Computed values

Q: What does r²SCAN shifted to the HSE06 gap give for O5 Re1 Sm2 (No. 85)?
A: The n(0) is 2.33, the clamped-ion dielectric permittivity ε(∞) is 5.41, the n at 589 nm is 2.45, the static electronic birefringence is 0.211, the 589 nm birefringence is 0.270 and the direct-transition absorption onset at α = 1 × 10⁴ cm⁻¹ is 2.53 eV.